DFT results

With PBEsol, we obtain for barringerite (Fe2P) (remark: doubtful) a spin polarisation near the Fermi level of -43.75 %.

Calculations on In4PAsSb2 in R3m (-1% biaxial strain in the (0001) plane) with PBE (remark: doubtful) yield a density of states within about 0.2 eV of the Fermi level of 0.050 states/eV per atom.

Calculations on Sc2AlN3 in P-3m1 (+2% uniaxial strain along [1-100]) with PBEsol yield a mean transverse strain of -0.402 %.

With revPBE+D3(BJ), we obtain for NaCl-type HgO a mean Fermi velocity of 3.145 10⁵ m/s and an energy relative to the Pnma structure of 114.8 meV/atom.

Calculations on Ni2PdPtSi4 in Pm (ε_biax = -2% in the (100) plane) with PBE yield a volume of 13.4 Å³ per atom.

Calculations on NiPtFe in P3m1 with PET-OMat-S (machine-learned potential) (remark: without LO-TO splitting) yield a highest zone-center phonon of 278 cm⁻¹.

Calculations on Rb2S3 in Cmc2_1 (using the K2S3 cell parameters) with HSEsol yield a calculated band gap of 2.37 eV.

With PBEsol, we obtain for PbZrBa2O6 in P4/mmm a formation energy of -2.57 eV per atom.